Within PBEsol on rescaled r²SCAN geometries, a substrate-free layer, 0.84 nm thick, parallel to the (001) plane of NiSi in Pnma (12-atomic-layer slab, Si-terminated on both sides, unrelaxed spacing of 0.59 Å to the subsurface Ni layer, ordered H adlayer of 5.9 atoms/nm² on the top surface) (remark: not checked against measurements) is found to have an E_ads per H atom (vs. ½ H2, negative = exothermic, ZPE excluded) of -0.50 eV.